Simulation summary

formula & space group & functional & result \\
\hline
Bi₂CaBa₂ & Cmc2₁, #36 & r2SCAN+rVV10 shifted to the HSE06 gap & refractive index in the long-wavelength limit 2.92; high-frequency dielectric constant 8.54; RI at 589 nm 3.88; long-wavelength birefringence 0.034; birefringence Δn at 589 nm 0.335; absorption threshold for vertical transitions at α = 1 μm⁻¹ 1.49 eV \\
GaSrH₅ & Pnma, #62 & r2SCAN shifted to the HSE06 gap & refractive index in the long-wavelength limit 1.87; high-frequency dielectric constant 3.51; RI at 589 nm 1.93; long-wavelength birefringence 0.035; birefringence Δn at 589 nm 0.040; Abbe number (νd) 24 \\
Pb₂YbP₂ & R-3m, #166 & hybrid DFT (HSE06) & calculated Eg (with SOC) 0.00 eV \\
IrNiFe₆ & P4/mmm, #123 & r2SCAN+SOC & MAE per unit volume -2.89 MJ/m³; magnetocrystalline energy -0.25 meV per magnetic atom; μ₀M_spin 2.25 T \\